CaTi3O7 (P21/m) by derived from the study of a defect (r²SCAN, against HSE06's band edges), and from the study of self-trapping (r²SCAN, with the carrier's self-interaction removed) => energy change on substituting a proton for a hole -1.57 eV
HfTiO4 (C2/c) by derived from the study of a defect (r²SCAN, against HSE06's band edges), and from the study of self-trapping (r²SCAN, with the carrier's self-interaction removed) => energy change on substituting a proton for a hole -1.54 eV
Sr₃SiO₅ (P4/ncc, #130), interstitial H atom by derived from the study of a defect (r²SCAN, against HSE06's band edges), and from the study of self-trapping (r²SCAN, with the carrier's self-interaction removed) => energy change on substituting a proton for a hole -1.01 eV
Cs₃TaO₄ (Pnma, #62) by derived from the study of a defect (r²SCAN, against HSE06's band edges), and from the study of self-trapping (r²SCAN, with the carrier's self-interaction removed) => energy change on substituting a proton for a hole -1.68 eV
NaGaSiO₄ (R3, #146) by derived from the study of a defect (r²SCAN, against HSE06's band edges), and from the study of self-trapping (r²SCAN, with the carrier's self-interaction removed) => energy change on substituting a proton for a hole -1.26 eV
Sc₂Mo₃O₁₂ (Ia3̄d, #230) by derived from the study of a defect (r²SCAN, against HSE06's band edges), and from the study of self-trapping (r²SCAN, with the carrier's self-interaction removed) => energy change on substituting a proton for a hole -1.91 eV
CaNb2O6 (P21/c) by derived from the study of a defect (r²SCAN, against HSE06's band edges), and from the study of self-trapping (r²SCAN, with the carrier's self-interaction removed) => energy change on substituting a proton for a hole -1.89 eV
BaSi₂O₅ (Pnma, #62) by derived from the study of a defect (r²SCAN, against HSE06's band edges), and from the study of self-trapping (r²SCAN, with the carrier's self-interaction removed) => energy change on substituting a proton for a hole -1.16 eV